According to r2SCAN+U, zinc nickel titanium oxide (ZnNiTiO4) (space group Imma) has a phonon cutoff frequency of 727 cm^-1, a highest Γ-point LO phonon wavenumber of 727 cm^-1, a phonon band centre of 358 cm^-1, a θ_D (from mean phonon frequency) of 687 K, a maximum phonon gap width Δω_max of 10 cm^-1 and a zero-point energy (ZPE) of 66.6 meV atom⁻¹. At the r2SCAN+U level, lanthanum zinc cobalt oxide (La2ZnCoO6) (space group R-3) shows an avg. on-site spring constant k of La of 165 N/m, an avg. on-site spring constant k of Zn of 174 N/m, an avg. on-site spring constant k of Co of 496 N/m and an avg. on-site spring constant k of O of 161 N/m.